Calculated properties

Within harmonic transition-state theory on RPBE//rev-vdW-DF2, the decomposition of surface-bound WOBr4 to surface-bound WBr4 and oxygen adatom on W(110) (remark: only an estimate, as no saddle converged; a reactant or product has no intact minimum) is found to have a log10 of the reverse reaction rate per site in s⁻¹ at unit coverages and 300 °C of 2.0.

Within harmonic transition-state theory on RPBE//rev-vdW-DF2, the reaction C6H6* → cyclo[CCHCHCHCHCH]* + H* on Si-terminated hexagonal MoSi2(10-11) is found to have a log10 of the reverse reaction rate per site in s⁻¹ at unit coverages and 300 °C of 2.8 and a log₁₀ of the surface reaction probability per collision from the gas phase at 300 °C of -13.1.

the reaction CoCp2* → Co(cyclo[CCHCHCHCH])(Cp)* + H* on Al/Co-terminated CoAl(110) was studied in harmonic transition-state theory on rev-vdW-DF2 (remark: this method missed its lab check on barriers), where its log10 of the reverse reaction rate per site in s⁻¹ at unit coverages and 300 °C equals -3.4 and its log₁₀ of the surface reaction probability per collision from the gas phase at 300 °C equals 0.0.

the reaction AlH2(dmap)* → AlH(dmap)* + H* on Cu(111) (dmap: 1-dimethylamino-2-propoxide) was studied in harmonic transition-state theory on r2SCAN+rVV10//rev-vdW-DF2 (remark: the same calculation in rev-vdW-DF2 missed its lab check on barriers), where its log10 of the reverse reaction rate per site in s⁻¹ at unit coverages and 300 °C equals 10.7 and its log₁₀ of the surface reaction probability per collision from the gas phase at 300 °C equals 0.0.